First-principles data

crystal, space group, theory, remark, result
Li₂SnN₂, P3̄m1, GGA-PBE, -, computed lowest direct band-gap energy E_dir 2.025 eV
CoPdCu, P3m1, PW91, doubtful: it includes the strain energy of another functional's geometry, enthalpy of formation 0.09 eV atom⁻¹
Pb4S3Se, C2/m, SevenNet-l3i5 (machine-learned potential), -, bulk modulus B0 51 GPa
MoPtS₄, P2/m, DFT-LDA, -, mean atomic volume 17.2 Å³ per atom